DFT results

PBEsol run on HfTi2C2N (P3m1) finished: bulk modulus = 265 GPa
PBEsol run on ordered SnS0.2Se0.6Te0.2 (R3m, no. 160), uniaxial strain ε = +0.75% along [0001] finished: energy relative to the unstrained cell = 0.200 meV/atom, uniaxial stress, positive in tension = 0.343 GPa